First-principles data

Calculations on monoclinic Ba2 Cl2 F4 I2 Pb1 Sr1 (Pm) with WC (remark: doubtful: it includes the strain energy of another functional's geometry) yield an alloy formation enthalpy from the Pm parent compounds BaSrF2ClI and BaPbF2ClI of -6.982 meV per atom.